{"formula": "methylated a-SiO2 (SiOCH model) with 2.8 Si-CH3 and 1.4 OH per nm²", "case": "reaction O-H* + CoCp(CO)2 → O-Co(CO)2* + CpH (CoCp(CO)2 = dicarbonyl(cyclopentadienyl)cobalt), slab cell with a surface area of 1.45 nm²", "xc": "HSE06-D3(BJ)//r2SCAN+rVV10", "remark": "r2SCAN+rVV10 missed its lab check on barriers; one patch of a glass that a learned potential made; the slab may have a lower form", "activation barrier from the adsorbed state [eV]": 1.87, "energy of the transition state with respect to the separated reactants [eV]": 1.05}
{"formula": "am-InGaZnO4", "case": "H atom (neighbours Ga at 1.60 Å (which has 3 O), Zn at 2.18 Å (4 O), In at 2.29 Å (5 O); nearest O at 2.44 and 2.63 Å) at an O vacancy holding one H (charge +1; as H on metal; the missing O was bonded to 1 In, 2 Ga and 1 Zn; nearest metals Ga at 1.8 Å, Zn at 2.1 Å, In at 2.3 Å, Ga at 2.3 Å and Ga at 3.4 Å)", "xc": "HSE06 on r2SCAN geometries", "remark": "such values missed their lab check, which had only other elements; a learned potential made the glass", "C_Q(²H) [MHz]": 0.071, "asymmetry ηQ of the quadrupole coupling tensor": 0.25}